Simulation summary

optB88-vdW//rev-vdW-DF2 predicts that the reaction Rh(CH2CHCH2)(CO)2* → Rh(CH2CHCH2)(CO)* + CO* on Si-terminated MnP-type RhSi(011) (axes b < a < c) precovered with 12.6 H per nm² (1.58 nm² cell) (remark: the same calculation in rev-vdW-DF2 missed its lab check on clean surfaces' barriers; the layer rearranges into a higher form than its reference, and a lower one may exist; the surface itself rearranges; no saddle was found on the path) has a forward barrier on the proposed reaction coordinate, measured from the adsorbed reactant of 1.01 eV.
RPBE//rev-vdW-DF2 predicts that the dissociation of MoO2Cl2* into MoO2Cl* and Cl* on the Si-terminated Mo3Si(110) surface precovered with 8.9 Si atoms/nm² (1.35 nm² cell) (remark: an adsorbed state may be short-lived; no saddle, as the path falls straight to the products) has a forward barrier on the proposed reaction coordinate, measured from the adsorbed reactant of 0.14 eV.
rev-vdW-DF2 gives the elementary step Al(N(CH3)2)(C5H4Et)* -> Al(N(CH3)2)* + C5H4Et* over Al/Ru-terminated RuAl(110) (remark: this method missed its lab check; an adsorbate's ring lies on the surface, and has nearly left its metal; the barrier may be far too high, as the top wasn't joined to the reactant; no saddle, as the path falls straight to the products) a forward barrier on the proposed reaction coordinate, measured from the adsorbed reactant of 0.29 eV.
RPBE//rev-vdW-DF2 gives dissociation of adsorbed SiHOC(CH3)(CHC(CH3)(O)) into adsorbed SiOC(CH3)(CHC(CH3)(O)) and an adsorbed H atom on the (100) surface of Ir (remark: the barrier may be far too high, as the top wasn't joined to the reactant; no saddle, as the path falls straight to the products) a forward barrier on the proposed reaction coordinate, measured from the adsorbed reactant of 0.45 eV.